| Crystal | Symmetry | Theory | Bulk modulus B0 [GPa] |
|---|---|---|---|
| ScInTe3 | C2/m | r²SCAN+rVV10 | 40 |